Formula  Symmetry  System  Theory  Valence band maximum below the vacuum level [eV]
InGa₂As₃(100) surface  I-4m2  10.4 Å thick layer  DFT-HSE06  5.23